1. TiWAl4 (Amm2), (010) surface, 5.8 Å film: PBE average nearest-neighbour interatomic distance 2.702 Å, film thickness measured between the outermost atomic centers 4.155 Å, shortest interatomic distance 2.583 Å
2. TlErSeTe (R3m): MACE-MPA-0 (machine-learned potential) volume 32 Å³/atom
3. alpha-FeBiO3: r²SCAN maximum site-projected spin moment 3.747 μ_B [experimental value: ordered moment = 3.7 μB (perovskite, for Fe, neutron diffraction)]
4. SnGeSe2S2 (C2): PBEsol theoretical bandgap 1.5 eV
5. MgZn3O4 (P3m1), neutral Mg vacancy, under -2% of biaxial strain in the (0001) plane, 32-atom cell: PBEsol (remark: doubtful: the moment doesn't fit the electron count, so bands are partly filled on this k-mesh) net spin magnetization integrated over the cell 1.697 μ_B, maximum site-projected spin moment 0.298 μ_B
6. SnGe2SiO8 (Pm): PBE mean Ge–neighbor distance (6 nearest neighbors) 1.923 Å, mean Sn–neighbor distance (6 nearest neighbors) 2.050 Å
7. anti-NiAs-type NbN, Cl atom occupying a N lattice site, 1 in 18: PBEsol lattice parameter along the a axis 2.981 Å, lattice constant c 5.568 Å, average nearest-neighbor distance at the 6-coordinate dopant site 2.349 Å, atomic volume change ΔΩ/Ω0 2.750 %
8. Zn4CoO5 (Immm): LAK maximum site-projected spin moment 2.684 μ_B
9. FeLaSr2O6 (R-3), Ba atom occupying a Sr lattice site, 1 in 6: PBE0 theoretical largest energy gap near the Fermi level 2.640 eV, theoretical HOMO-LUMO gap 2.640 eV, net spin magnetization integrated over the cell 9 μ_B, maximum site-projected spin moment 3.028 μ_B
10. C11b PdTi2(100) surface, 6.2 Å film: PBEsol work function Φ 3.7 eV
11. Sn2TiZrS8 (P2), atomically thin sheet, 1 layer: LDA theoretical bandgap 0.7 eV
12. Ni2FeMn(100) surface (I-4m2), 7.1 Å film: PBE magnetization M 2.0 Bohr magnetons per atom
13. GaInAsP(010) surface (Pmc2_1), 14.3 Å film: PW91 (remark: doubtful: it includes the strain energy of another functional's geometry) E_surf 0.5 J/m2
14. Rb2BrI (P4/mmm): PBEsol theoretical largest energy gap near the Fermi level 3.912 eV, theoretical HOMO-LUMO gap 3.912 eV
15. Cs2MnTe2 (C2/c), neutral Te vacancy, 30-atom cell, from the pure elements: PBE defect formation enthalpy ΔHf 3.5 eV
16. FeMgF4(100) surface (Cmmm), 10.0 Å film: r²SCAN EA 4.4 eV
17. PtZrSi2 (Pmn2_1), Ir atom occupying a Pt lattice site, 1 in 8: PET-OMAD-S (machine-learned potential) substitution energy E_sub -0.1 eV
18. BiSbSeTe2 (P2/m): rev-vdW-DF2 volume 32 Å³/atom
19. Cd3SSeTe(11-20) surface (P3m1), 4.4 Å film: PBE ionization potential (IP) 5.7 eV
20. Nb2BiTaLi4O12 (R3): WC (remark: doubtful: it includes the strain energy of another functional's geometry) formation energy per atom -2.3 eV atom⁻¹
21. Hf2SSeTe2 (Pm), atomically thin sheet, 1 layer: rev-vdW-DF2 DOS within ~0.2 eV of EF 0.177 states/eV per atom
22. ZrCuInBi (P4/nmm), (100) surface, 4.2 Å film: optB88-vdW (remark: doubtful: it includes the strain energy of another functional's geometry) E_surf 0.7 J/m2
23. In8Mg4SbAs3 (Cm): PBEsol volume 25 Å³/atom
24. YSc2AlN4 (Pmmm): PBE+D2 volume 12 Å³/atom